First-principles data

Formula & System & Method & Remark & no. of free carriers per dopant (host conduction or valence band) \\
\hline
Te-doped AlN (P63mc, 6.25% of N sites substituted, 3.0×10²¹ cm⁻³) & neutral dopants on a regular lattice, r2SCAN cell of the dopant-free crystal, SOC off & TASK on r2SCAN geometries & not checked against measurements; the structure may be peculiar to so small a cell; one dopant per cell can't show mixed charge states & 0.00 \\
4H-SiC (P63mc) with Ti on 1.56% of the Si sites (7.6×10²⁰ cm⁻³) & periodic array of neutral dopants, site beside 4 C (quasi-cubic), at the undoped r2SCAN lattice, site symmetry 3m, no spin-orbit coupling & r2SCAN & not checked against measurements; another form is close in energy, and other methods may prefer it & 0.00 \\
F-43m AlSb host with germanium incorporated at 3.12% of the aluminum lattice positions (5.4×10²⁰ cm⁻³) & ordered neutral dopants, r2SCAN+rVV10 lattice parameters of the pristine host, spin-orbit coupling neglected & r2SCAN & not checked against measurements; one dopant per cell can't show mixed charge states & 0.00 \\
R3m-phase InGaZnO4 doped on the Ga site at B/(B + Ga) = 11.1 at.% (1.4×10²¹ B atoms/cm³) & crystal with separate Ga and Zn layers, neutral dopants in a periodic supercell, undoped r2SCAN lattice parameters, C_s site symmetry, without SOC & LAK on r2SCAN geometries & not checked against measurements; another form is close in energy, and other methods may prefer it & 0.00 \\
GaN (P63mc) with As on 1.39% of the N sites (6.1×10²⁰ cm⁻³) & periodic array of neutral dopants, at the undoped r2SCAN lattice, no spin-orbit coupling & LAK on r2SCAN geometries & not checked against measurements & 0.00 \\
Ge-substituted γ-InSe (R3m, 2% Ge on the In site, 3.4×10²⁰ cm⁻³) & no SOC, bulk layered, periodic neutral dopants at the undoped r2SCAN+rVV10 lattice constants, 3m site beside 3 Se and 1 In, upper half of the layer in z & LAK on r2SCAN+rVV10 geometries & not checked against measurements; another form is close in energy, and other methods may prefer it; one dopant per cell can't show mixed charge states & 0.00 \\
F-43m GaAs host with yttrium incorporated at 1.56% of the gallium lattice positions (3.4×10²⁰ cm⁻³) & neutral dopants on a regular lattice, r2SCAN cell of the dopant-free crystal, SOC off & TASK on r2SCAN geometries & not checked against measurements & 0.00 \\